1. Fe4CoAl (P4/mmm): PBEsol+DMFT at 600 K with a fixed double counting, paramagnetic energy gap from paramagnetic DMFT 0.0 eV, highest DMFT-calculated instantaneous local moment along the quantization axis 2.62 μB, maximum persistent local magnetic moment along one axis in the paramagnetic state (DMFT) 2.30 μB
2. B33 HfNi: r²SCAN+DMFT at 600 K with a fixed double counting, paramagnetic energy gap from paramagnetic DMFT 0.0 eV, DMFT mass enhancement 1.04, DMFT Sommerfeld coefficient C$_{el}$/T per formula unit 2.5 mJ/(mol K²), highest DMFT-calculated instantaneous local moment along the quantization axis 1.02 μB, maximum persistent local magnetic moment along one axis in the paramagnetic state (DMFT) 0.02 μB